Calculated properties

We ran HSE06 with spin-orbit coupling on Tl2Ag2GeTe4 (space group P2/c) and found that its spin–orbit lowering of the HSE06 gap E_g is 0.00 eV and its HSE06 band gap without SOC is 0.00 eV.
When Cu3AsTe4 (space group I-42m) is calculated with HSE06 with spin-orbit coupling, the spin–orbit lowering of the HSE06 gap E_g is 0.00 eV.